{"compound": "Mo (molybdenum)", "space_group": "Im-3m", "system": "substitutional aluminum impurity, supercell, N_sites = 108", "method": "r2SCAN", "partial charge on aluminum from Bader analysis [e]": 1.05, "minimum Al-Mo distance [Å]": 2.76, "offset Δr(Al) from the lattice site [Å]": 0.00, "Al coordination number (CN)": 8, "relaxation volume [Å3]": -1.1, "isotropic part of the elastic dipole tensor [eV]": -1.8}
{"compound": "silicon-I", "system": "defect pair of hydrogen in an interstitial position and a substitutional silver impurity, spin magnetic moments of 2 and 1 μB in charge states 0 and -1, respectively", "method": "HISS", "remark": "the spin is unsure", "ΔQ in the one-dimensional configuration coordinate diagram (0/-1) [amu^½ Å]": 2.78, "peak atomic displacement for the 0/-1 charge-state pair [Å]": 0.36}
{"compound": "low-density non-crystalline InGaZnO₄ (mass density 5.24 g/cm³)", "system": "Ga atom (bonded to 4 O; 3.97 Å from the defect) at an O vacancy (charge 0; the missing O was bonded to 1 Ga and 2 Zn; nearest metals Ga at 1.4 Å, Zn at 1.6 Å, Zn at 2.4 Å, Zn at 3.2 Å and In at 3.5 Å)", "method": "HSE06 on r2SCAN geometries", "remark": "such values missed their lab check; a learned potential made the glass", "nuclear quadrupole coupling constant C_Q of ⁷¹Ga [MHz]": 25.8}
{"compound": "β-silicon nitride", "system": "gallium replacing silicon, spin magnetic moments of 1 and 0 μB in charge states 0 and -1, respectively", "method": "DD-r2SCAN", "remark": "such values missed their lab check", "E_em for electron capture at q = 0 (vertical, if radiative) [eV]": 4.76, "Franck-Condon photoionization energy for hole release from charge 0 [eV]": 2.19}
{"compound": "substitutional Zn at a site 4.1 Å below the Cu(111) surface", "method": "rev-vdW-DF2", "vertical offset of Zn above the highest atoms of the clean substrate [Å]": -4.13, "off-center displacement of Zn [Å]": 0.01, "closest zinc–copper contact distance [Å]": 2.56, "QTAIM charge of Zn [e]": 0.22, "maximum displacement of the host atoms [Å]": 0.03}
{"compound": "polar orthorhombic (Pca21) ZrO2 with La on 12.5% of the cation sites and Nb on 12.5% of the cation sites", "system": "stress-free, one quasi-random Zr24La4Nb4O64 cell, single domain, axis 1 the long one and 3 along the polarization as counted from fluorite", "method": "PBEsol", "remark": "not checked against measurements; the polar phase is strongly distorted", "piezoelectric stress constant e33 [C m⁻²]": -2.93, "piezoelectric stress constant e31 [C m⁻²]": -2.36, "piezoelectric stress constant e32 [C m⁻²]": -2.37, "piezoelectric stress constant e15 [C m⁻²]": -0.45, "piezoelectric stress constant e24 [C m⁻²]": 0.73}
{"compound": "WAl₅", "space_group": "P6₃22", "system": "Al excess of 0.2 at.%", "method": "r2SCAN + dilute-defect thermodynamics", "remark": "this method missed its lab check on diffusion in compounds; a lower path may exist; may depend on the cell's size", "effective activation energy for W interstitial-mediated diffusion in the basal plane at 300 °C (formation + migration) [eV]": 8.74}
{"compound": "gaseous HfFCl2", "system": "name: dichlorofluorohafnium", "method": "PBE0-D3(BJ)//ωB97X-D3(BJ)", "remark": "not checked against measurements", "ionization energy without geometry relaxation [eV]": 8.19, "adiabatic ionisation energy [eV]": 7.86, "vertical electron affinity EA_v [eV]": 1.19, "electron affinity (adiabatic) [eV]": 1.20, "vertical detachment energy of the anion [eV]": 1.35}
{"compound": "amorphous phase of MoSi₂", "system": "melt-quench model", "method": "r2SCAN on PBEsol geometries", "remark": "a learned potential made the glass", "approximate fractional Mo character of the projected DOS at ε_F [%]": 85, "approximate fractional Si character of the projected DOS at ε_F [%]": 15}
{"compound": "rutile TiO2 with 1 Hf for Ti in 8 formula units", "system": "(101) film clamped to the lattice of IrO2, space group P-1", "method": "r2SCAN+rVV10", "remark": "not checked against measurements; for one orientation of the dopants", "ECN of Hf": 6, "max. Hf displacement from ideal site [Å]": 0.00, "max. O displacement from ideal site [Å]": 0.14}
{"compound": "*SiH₃I → *SiH₃ + *I on C54-TiSi₂(111) (Si-terminated)", "method": "RPBE//rev-vdW-DF2", "remark": "a pose with a barely broken bond is lower; it probably has a faster way to split; the reactant is unbound in this method, so this means little", "energy barrier for the surface reaction from the adsorbed initial state [eV]": 0.42}
{"compound": "NiAl (nickel monoaluminide)", "space_group": "Pm-3m", "system": "surface step running in the [011] direction on the (100) facet with aluminum termination, unreconstructed, one layer high, from the vicinal (6 -1 1) surface with terraces 12.2 Å wide, second lowest-energy edge termination in PBEsol at midway chemical potentials, whose least coordinated atom is Al with 6 neighbours, stoichiometric, mean over the Al atoms with 9 neighbours within 2.98 Å", "method": "PBEsol", "z − z_bulk (z along the outward normal of the vicinal surface) [Å]": -0.04, "average change from bulk in the lengths of bonds to neighboring atoms [%]": -0.8}